Compound; Space group; Method; Slope of ln(magnetic moment) vs. ln(volume); Bulk modulus [GPa]
InRhFeZr; F-43m, #216; DFT (r2SCAN); 1.02; 146
Ga5CoGd; P4/mmm, #123; DFT (r2SCAN); 0.06; 94.6